Simulation summary

Formula  Space group  Case  Theory  Remark  Average electron effective mass [m_0]
Pb3Ti2SnO9  Pm  +1% biaxial strain in the (001) plane  PBE+U  doubtful  0.87
GaB3N2P2  No. 25  -  PBE+D3(BJ)  -  0.23
PdZnP4  No. 7  ε_[001] = -2%, uniaxial  PBEsol  -  0.30
ordered WS0.75Se1.25  No. 8  (100) plane strained biaxially by +0.75%  LDA  doubtful  0.49
Zr3Si3N8  No. 146  -  PBEsol  -  1.08
ZrSi3O8  P-4m2  -  optB88-vdW  doubtful  1.47
NaLiAsPN4  No. 82  ε_[001] = +0.75%, uniaxial  PBEsol  -  0.52
ordered Ba0.5Sr0.5Zr0.5Ti0.5O3  No. 129  -  r2SCAN  -  0.65
Pb2ZrGeO6  No. 38  -  r2SCAN+rVV10  -  0.39
Al4P3As  R3m  +2.25% shear strain between [1-100] and [0001]  r2SCAN+D3(BJ)  -  0.32
2H-CuAlO2  -  -  PBEsol  -  0.69
PbAl2ZrO6  P4/mmm  on the lattice of BaAl2ZrO6  PW91  -  0.71
La5YO9  No. 8  -  PBEsol  -  1.31
ordered ZnS0.25Se0.25Te0.5  No. 156  -  r2SCAN  -  0.16
ordered W0.75Mo0.25Se2  No. 44  -  GFN1-xTB (tight binding)  doubtful  0.72
HgSc2S4  No. 111  -  LDA  -  0.28
SrNb2O6  No. 123  +2.25% (001) biaxial strain, out-of-plane dimension fixed  PBEsol  doubtful  0.40
CdAlS2Cl  No. 10  at 3 GPa  PBEsol+D3(BJ)  -  0.27
Cu2CN2  I4/mmm  -  WC  -  0.69
La2Zr2O7 pyrochlore  -  ε_[001] = -2.4%, uniaxial  LDA  -  0.86
ordered W0.5Mo0.5SSe  No. 6  (001) plane strained biaxially by +3%  rev-vdW-DF2  doubtful  0.57
In2GaAl3Sb6  No. 156  -  r2SCAN  -  0.06
ScInAl2O6  No. 146  (10-10) plane strained biaxially by +2%  PBEsol  -  0.40
In4GaAlP6  No. 156  -  PBEsol  -  0.12
ZnSiN2  No. 156  -  GLLB-SC  -  0.25
Ba3ZrSn2O9  P4/mmm  -  PBEsol  -  0.25
Ge3Pb5O8  No. 44  -  r2SCAN  -  0.36
Hf2SiN4  Cc  -  PBE  -  1.44
Ge2ZrSiO6  Pmm2  -  PBEsol  -  0.38
MgHgZnTe3  No. 44  -  PBEsol+U  -  0.07
Zn5S4Se  I-4m2  +2.4% biaxial strain in the (001) plane  optB88-vdW  -  0.15
HfTi2SiO8  No. 6  uniaxial strain ∥ [010]: +3%, transverse dimensions constant  PBEsol  -  1.19